- gas-phase reaction Ge2H6 + HF → GeH3F + GeH4: ωB97M-V//PBE0-D3(BJ) (remark: not checked against measurements) ΔH_rxn at 298 K -25.3 kJ/mol, ΔG (298 K, 1 bar) -24 kJ/mol, ΔG (500 K, 1 bar) -23 kJ/mol, ΔG (700 K, 1 bar) -21 kJ/mol
- Si(100)-(2×1), with one H on each dimer atom, band of the C-H stretch of CH2 bonded to C and N (the higher in wavenumber of 2 such; one mode per cell) at the reacting site after the step Si-H* + Hf(NEtMe)4 → Si-NEtMe* + HfH(NEtMe)3, 1.2 nm² cell: r2SCAN+rVV10 (remark: not checked against measurements; this method's intensities are noisy on Si and Ge, and weak ones by twofold or more; the product may have lower forms) IR intensity per cell with the field normal to the surface 7.4 km/mol
- a shorted capacitor of polar (Pca21) HfO2 (111) between Cu(111) electrodes, 6 cation planes thick, fcc Cu strained to fit the film, abrupt single-domain model, polarization counted from cubic fluorite: r2SCAN+rVV10 (remark: the same calculation in HSE06 missed its lab check; the electrode is strained by up to 6.2%; an electrode reconstructed) Φn (P pointing away from the interface) 1.87 eV, Φn (P pointing toward the interface) 1.72 eV, hole barrier height for polarization directed away from the interface 3.06 eV, hole barrier height for polarization directed toward the interface 3.22 eV
- amorphous InGaZnO_x (In/Ga/Zn molar ratio 2/1/1), O vacancy (charge +1; the missing O was bonded to 3 In and 1 Zn; nearest metals In at 2.0 Å, Zn at 2.1 Å, In at 2.3 Å, In at 2.3 Å and In at 3.7 Å): HSE06 (remark: not checked against measurements; a learned potential made the glass; it may ionize in a larger cell) energy relative to the average of the two neighboring charge states (positive if this form is never stable) 0.46 eV
- vapor-phase elimination of atomic Cl from Al(CF3)Cl2 to give Al(CF3)Cl: ωB97M-V//ωB97X-D3(BJ) (remark: not checked against measurements) bond strength (BDE, 0 K) 5.05 eV
- clean (110) facet of W, MoF6 adsorbed on a full inhibitor layer of trimethoxy(propyl)silane (bound by Si(nPr)(OMe)3 → SiC5H13O2* + CH2O* + ½ H2; 2.0 per nm²), less one molecule per cell,, 1.48 nm² cell, gas at 10 Pa: transition-state theory on r2SCAN+rVV10 (remark: not checked against measurements; the reference layer relaxed to a lower form; with estimated vibrations) log₁₀ of the equilibrium fractional surface coverage of the undissociated molecule at 400 °C, reactions excluded 0.0
- β-silicon nitride (space group No. 176), P_Si–P_Si complex, charge 0, atom: P with 3 N at 1.72 to 1.77 Å, part of the defect: r2SCAN ΔSCF (remark: such values missed their lab check, which had only other elements) P 2p BE shift referenced to the phosphorus-on-silicon defect with charge +1 -3.01 eV, P 2p BE shift due to initial-state effects, relative to the P-on-Si defect at q = +1 -2.95 eV, final-state relaxation contribution to the P 2p BE shift (reference: P on the Si sublattice at charge +1) -0.06 eV
- gas-phase dissociative ionization e⁻ + Ir(OMe)2 → Ir(OMe) + OCH3⁺ (rearranged) + 2 e⁻: CCSD(T)//ωB97X-D3(BJ) (remark: not checked against measurements; a ground state's spin is unsure) 0 K thermochemical threshold energy 10.88 eV
- monoclinic gallium oxide, V_O, threefold (two octahedral Ga neighbors) O site, charge +2, no free-carrier scattering, 1e20 defects/cm³, averaged over directions: r2SCAN + T-matrix and Boltzmann transport (remark: this method missed its lab check on dopants that give free carriers; the defect's scattering is probably a little low; probably a little high, from the phonon mesh; a lower structure may have been missed; this charge state may not be the stable one) reduction in lattice thermal conductivity at room temperature 32 %, additional thermal resistivity at room temperature 25 m K/kW
- InGaZnO4 (IGZO) (space group No. 10), Ga_Zn–V_Zn complex, Ga and Zn ordered in rows, charge -1: r2SCAN net Bader charge of one oxygen atom located 3.4 Å from the center of the defect, for the higher-valued of 2 kinds of site there -1.22 e, mean Bader charge on 2 Zn atoms at 3.6 Å from the defect centre 1.33 e, Bader effective charge of an individual Ga atom at a distance of 4.3 Å from the defect center 1.92 e, mean Bader charge on 2 O atoms at 4.3 Å from the defect centre -1.31 e
- substitutional P on Si sites at the (131) twin boundary of C54-TiSi2, one solute atom per 0.73 nm², with a the shortest axis and c the longest: PBEsol (remark: not checked against measurements) change in Griffith work of interfacial separation per solute atom (Rice-Wang, negative if embrittling), solute kept at the site where cleavage finds it -0.26 eV
- wurtzite ZnO (space group P63mc), interstitial K: DD-RSH-CAM closest potassium–oxygen distance, charge state +1 2.27 angstrom
- CHCNCH(ads) → CHNC(ads) + CH(ads) on Ru(10-11): harmonic transition-state theory on rev-vdW-DF2 (remark: this method missed its lab check on barriers) log10(kf/s⁻¹) at 200 °C 6.1, log10(kf/s⁻¹) at 300 °C 7.4, log10(kf/s⁻¹) at 400 °C 8.2, 300 °C reverse rate constant per site at unit coverages, log10(k/s⁻¹) -1.3
- amorphous InGaZnO_x (In/Ga/Zn molar ratio 4/2/3), O atom (bonded to 2 In and 2 Zn; 3.50 Å from the defect) at interstitial H (charge +1; as a hydroxyl; nearest metals Zn at 2.2 Å, Zn at 2.6 Å, In at 2.6 Å, In at 2.7 Å and In at 2.8 Å): HSE06 on r2SCAN geometries (remark: such values missed their lab check; a learned potential made the glass) C_Q(¹⁷O) 1.64 MHz
- hydroxylated m-HfO2(001) surface at a bridging OH coverage of 7.6 nm⁻², band of the Si-O stretch of O bonded to two Hf and Si (mixed with the skeletal bend at Si bonded to three C and O; one mode per cell) at the reacting site after the step O-H* + SiMe3(NMe2) → O-SiMe3* + HNMe2, 1.1 nm² cell: r2SCAN+rVV10 (remark: the product may have lower forms) average length of the stretching bonds 1.665 angstrom, Cartesian force constant of the bonded pair projected onto the bond axis 20.0 eV/Å², band composition (share of the assigned motion) 53 %
- the gas-phase dissociation Sc(NH2)2⁺ → Sc(NH2)⁺ + NH2: ωB97M-V//ωB97X-D3(BJ) (remark: not checked against measurements; unsure, as CCSD(T) disagrees) dissociation energy at 0 K 4.15 eV
- clean (111) facet of Cu, MoOCl4 adsorbed, 0.88 nm² cell: rev-vdW-DF2//r2SCAN+rVV10 (remark: this method missed its lab check on desorption) energy change on adsorption of the intact molecule (negative if bound) -2.18 eV
- CH2CH2CCCHCHC on Ir(211): RPBE//rev-vdW-DF2 (remark: the same calculation in rev-vdW-DF2 missed its lab check) E_form using CH4 gas and H2 gas as references 8.50 eV
- free-standing ZrO2 slab (parent phase: monoclinic P21/c, orientation: (-101), cation layers: 8), with 1 × (O replaced by 2 Cl) on each face per 35 Å² cell: r2SCAN+rVV10 (remark: the same calculation in HSE06 missed its lab check; the k-mesh can miss a band edge) ionisation energy from the bulk band edge (mean of both faces) 9.00 eV
- reaction chd* → cyclo[CH2CHCHCHCHCH]* + H* on Mo(110) precovered with 10.7 H per nm², 1.12 nm² cell, chd: 1,3-cyclohexadiene: harmonic transition-state theory on rev-vdW-DF2 (remark: this method missed its lab check on clean surfaces' barriers; any barrier to entering the layer is left out; may be too fast, as any rise to the separated fragments isn't counted) decadic logarithm of the reactive sticking coefficient at 300 °C in the absence of blocking by the layer 0.0
- the gas-phase dissociation Pd(PF3)3⁻ → Pd(PF3)2⁻ + PF3: ωB97M-V//ωB97X-D3(BJ) (remark: not checked against measurements) dissociation energy at 0 K 1.58 eV
- cubic gallium arsenide, V_As center, charge +2, spin 1/2, about C3v symmetry, nucleus: As with 4 Ga at 2.45 to 2.46 Å, 6.03 Å from the atom with the most spin, mean of 6 alike: HSE06 (remark: this charge is never the stable one; the sign means little, as η is near 1) CQ(⁷⁵As) 9.22 MHz, EFG asymmetry parameter η 0.96
- 2H-WSe2 (space group P63/mmc), Er on W's site, with chemical potentials relative to the elements of 0 eV for Er and 0 eV for W: r2SCAN+rVV10 with HSE06 band edges (remark: the guest's 4f shell is frozen; not checked against measurements) formation energy in the +1 charge state with the Fermi level at the valence band maximum -0.28 eV, formation energy in the 0 charge state with the Fermi level at the valence band maximum -0.36 eV, formation energy in the -1 charge state with the Fermi level at the valence band maximum 0.07 eV, formation energy in the -2 charge state with the Fermi level at the valence band maximum 0.90 eV, formation energy in the -3 charge state with the Fermi level at the valence band maximum 2.27 eV, formation energy (EF = Eg/2) -0.68 eV
- O vacancy decorated with 2 H atoms near the amorphous HfO2/amorphous InGaZn4O7 interface, 0.6 Å into the amorphous InGaZn4O7 from interface 1: HISS (remark: one site in one model; shallow levels aren't counted; the passivant doesn't stay bonded at the defect; a nearby site is lower; a lower state of another sort isn't counted) energetically favored charge state with the Fermi level at the top of the valence band of amorphous InGaZn4O7 4 e, q at EF = E_CBM of amorphous InGaZn4O7 2 e